Simulation summary

According to HSE06, a Pd_i center in monoclinic PdSeO3 [P21/m] has a (+/0) donor level above the valence band of 1.25 eV and a donor ionization energy (+/0) of 1.59 eV.
According to r2SCAN, the (110) tetragonal YbMn4Al8 surface [I4/mmm] (outermost layer a half-occupied layer of Mn, subsurface 2 Al) has a Mn surface-atom displacement along the outward normal, referenced to the slab center of 0.10 Å.